{"compound": "bare (0001) face of ruthenium", "system": "reaction Ru(EtCp)2 → C14H17Ru* + H* (by C-H scission; Ru(EtCp)2 = bis(ethylcyclopentadienyl)ruthenium) at a full inhibitor layer of butylsilane (bound by SiH3(nBu) → SiC4H10* + H2; 6.3 per nm²), less one molecule per cell,, 1.57 nm² cell, gas at 10 Pa", "method": "transition-state theory on optB88-vdW//r2SCAN+rVV10", "remark": "not checked against measurements; from a constrained structure, not a true saddle; the final products' energy is unknown; the reference layer relaxed to a lower form; with estimated vibrations", "log10 of the net rate per site in s⁻¹, ignoring competing reactions (150 °C)": -46.9, "log10 of the net rate per site in s⁻¹, ignoring competing reactions (250 °C)": -38.3, "log10 of the net rate per site in s⁻¹, ignoring competing reactions (350 °C)": -32.3}
{"compound": "amorphous HfO₂ film surface with an areal OH density of 6.7/nm²", "system": "reaction [C4H9S]* + Hf(NO3)4 → NO3* + [C4H9S]Hf(NO3)3 at a full inhibitor layer of butanethiol (bound by BuSH + OH* → C4H9S* + H2O; 3.3 per nm²), less one molecule per cell,, 1.19 nm² cell", "method": "ωB97M-V//r2SCAN+rVV10", "remark": "not checked against measurements; one patch of a glass that a learned potential made", "reaction energy (from the separated reactants to the separated products) [eV]": 0.95}
{"compound": "bare Cu(111)", "system": "tetrakis(dimethylamido)hafnium adsorbed on a full inhibitor layer of butanoic acid (bound by nPrCOOH → C4H7O2* + ½ H2; 6.1 per nm²), less one molecule per cell,, 1.48 nm² cell, gas at 10 Pa", "method": "transition-state theory on optB88-vdW//r2SCAN+rVV10", "remark": "not checked against measurements; with estimated vibrations", "log10 of the equilibrium fractional coverage by the intact molecule, ignoring reactions (250 °C)": -8.4}
{"compound": "bare (110) face of tungsten", "system": "SiH3(NSi2H6) adsorbed on a full inhibitor layer of butanethiol (bound by BuSH → C4H9S* + ½ H2; 6.1 per nm²), less one molecule per cell,, 1.48 nm² cell, gas at 10 Pa", "method": "transition-state theory on r2SCAN+rVV10", "remark": "not checked against measurements; the reference layer relaxed to a lower form; with estimated vibrations", "log10 of the equilibrium fractional coverage by the intact molecule, ignoring reactions (250 °C)": -9.0}
{"compound": "amorphous SiO₂ film surface with an areal OH density of 4.1/nm²", "system": "reaction [C6H5O3P]H* + MoO2Cl2 → [C6H5O3P]MoO2Cl* + HCl at a full inhibitor layer of phenylphosphonic acid (bound by PhPO3H2 + OH* → PC6H6O3* + H2O; 3.4 per nm²), less one molecule per cell,, 1.45 nm² cell", "method": "r2SCAN+rVV10", "remark": "one patch of a glass that a learned potential made; the slab has a lower form", "reacting H-Cl distance at the transition state [Å]": 1.66, "reacting Mo-O distance at the transition state [Å]": 2.24, "reacting O-H distance at the transition state [Å]": 1.11, "reacting Mo-Cl distance at the transition state [Å]": 3.21}
{"compound": "bare TiN(100)", "system": "full inhibitor layer of 1,3-diisopropylimidazol-2-ylidene (bound by IiPr → C9H15N2* + ½ H2), 1.78 nm² cell, 1.7 molecules per nm²", "method": "RPBE//r2SCAN+rVV10", "remark": "r2SCAN+rVV10 missed its lab check on layers' densities and losses; its electronic state is in doubt", "mean reaction energy per molecule [eV]": 0.87}